{"formula": "oxygen vacancy (V_O) in amorphous indium gallium zinc oxide with In:Ga:Zn = 1:3:6", "case": "154-atom supercell, sample 1, E_F at the CBM, referenced to ½O2", "xc": "HISS", "remark": "a learned potential made the glass; not checked against measurements", "minimum formation energy among the sites for charge +2 [eV]": 3.49, "minimum formation energy among the sites for charge 0 [eV]": 2.85}
{"formula": "H interstitial in amorphous In-Ga-Zn-O (In:Ga:Zn = 5:1:3)", "case": "mean across samples, E_F at CBM, reservoir ½H2", "xc": "HISS", "remark": "a learned potential made the glass; not checked against measurements", "minimum formation energy among the sites for charge +1 [eV]": -1.19, "E_form at the most stable site (q = -1, hydride only for q = -1) [eV]": 0.47}
{"formula": "missing oxygen atom in amorphous Ga-Zn oxide with an Ga-to-Zn atomic ratio of 1:1", "case": "162-atom supercell, sample 1, E_F at the CBM, referenced to ½O2", "xc": "DD-PBE0", "remark": "a learned potential made the glass; not checked against measurements", "minimum formation energy among the sites for charge +2 [eV]": 4.00, "minimum formation energy among the sites for charge 0 [eV]": 3.01}
{"formula": "interstitial H in amorphous In-Zn oxide (In:Zn = 1:5)", "case": "mean over samples, Fermi level at the conduction band minimum, against ½H2", "xc": "HSE06 (relaxed in HSE06)", "remark": "a learned potential made the glass; not checked against measurements", "minimum formation energy among the sites for charge +1 [eV]": -1.11, "E_form at the most stable site (q = -1, hydride only for q = -1) [eV]": 0.68}
{"formula": "interstitial H in non-crystalline In2O3", "case": "180-atom supercell, sample 3, E_F at the CBM, referenced to ½H2", "xc": "DD-PBE0", "remark": "a learned potential made the glass; not checked against measurements", "minimum formation energy among the sites for charge +1 [eV]": -1.48, "E_form at the most stable site (q = -1, hydride only for q = -1) [eV]": 1.00}
{"formula": "H interstitial in amorphous In-Ga-Zn-O (In:Ga:Zn = 5:1:6)", "case": "162-atom supercell, sample 1, E_F at the CBM, referenced to ½H2", "xc": "DD-PBE0", "remark": "a learned potential made the glass; not checked against measurements; includes a lasting rearrangement of the glass", "minimum formation energy across sites in the -1 charge state (O–H configuration with two electrons trapped nearby) [eV]": 0.22}
{"formula": "interstitial hydrogen in amorphous indium zinc oxide (In:Zn = 1:2)", "case": "156-atom supercell, sample 4, E_F at the CBM, referenced to ½H2", "xc": "hybrid DFT (HSE06)", "remark": "a learned potential made the glass; not checked against measurements; includes a lasting rearrangement of the glass", "minimum formation energy across sites in the -1 charge state (O–H configuration with two electrons trapped nearby) [eV]": 0.36}
{"formula": "interstitial hydrogen in amorphous indium zinc oxide (In:Zn = 2:1)", "case": "168-atom supercell, sample 5, E_F at the CBM, referenced to ½H2", "xc": "hybrid DFT (HSE06)", "remark": "a learned potential made the glass; not checked against measurements", "minimum formation energy among the sites for charge +1 [eV]": -1.57, "E_form at the most stable site (q = -1, hydride only for q = -1) [eV]": 0.69}
{"formula": "interstitial hydrogen in amorphous indium gallium oxide (In:Ga = 3:1)", "case": "180-atom supercell, sample 7, E_F at the CBM, referenced to ½H2", "xc": "HISS", "remark": "a learned potential made the glass; not checked against measurements", "minimum formation energy among the sites for charge +1 [eV]": -0.95, "E_form at the most stable site (q = -1, hydride only for q = -1) [eV]": 0.60}
{"formula": "an O vacancy in amorphous In-Zn oxide (In:Zn = 5:1)", "case": "174-atom sample no. 6, Fermi level at the conduction band minimum, against ½O2", "xc": "DD-PBE0", "remark": "a learned potential made the glass; not checked against measurements", "minimum formation energy among the sites for charge +2 [eV]": 1.83, "minimum formation energy among the sites for charge 0 [eV]": 2.80}
{"formula": "interstitial H in amorphous In-Zn oxide (In:Zn = 1:1)", "case": "162-atom sample no. 2, Fermi level at the conduction band minimum, against ½H2", "xc": "DFT (r2SCAN)", "remark": "a learned potential made the glass; not checked against measurements", "minimum formation energy among the sites for charge +1 [eV]": -1.46, "E_form at the most stable site (q = -1, hydride only for q = -1) [eV]": 1.01}
{"formula": "interstitial hydrogen in amorphous indium gallium oxide (In:Ga = 1:1)", "case": "180-atom supercell, sample 7, E_F at the CBM, referenced to ½H2", "xc": "DFT (r2SCAN)", "remark": "a learned potential made the glass; not checked against measurements", "minimum formation energy among the sites for charge +1 [eV]": -1.52, "E_form at the most stable site (q = -1, hydride only for q = -1) [eV]": 0.92}